## 3C-carborundum(110) surface, hydrogen-terminated film, 4.6 Å thick
DFT-PBE results
CBM depth below vacuum: 2.52 eV